[r2SCAN+rVV10] α-AlF3(11-20) slab, top Al atom (originally bonded to 5 F) carrying 2 acac (the surface has 2 F fewer), 1.39 nm² cell (remark: a state may be metastable): Bader net atomic charge (NAC) of Al = 2.66 e, Σq_Bader over the ligands = -1.67 e, displacement of the Al atom away from the surface = 0.16 Å, minimum Al-surface bond length = 1.82 Å, number of unbroken bonds between the Al atom and the surface = 4
[r2SCAN+rVV10] a-Al2O3 with 7.2 F/nm², top Al atom (originally bonded to 2 O and 2 F) carrying 2 hfac (the surface has 2 F fewer), 1.11 nm² cell (remark: a state may be metastable; crowded by its periodic images; one patch of a glass that a learned potential made; the surface is metastable, as it has a lower form): Bader net atomic charge (NAC) of Al = 2.62 e, Σq_Bader over the ligands = -1.79 e, displacement of the Al atom away from the surface = 0.60 Å, minimum Al-surface bond length = 1.83 Å, number of unbroken bonds between the Al atom and the surface = 3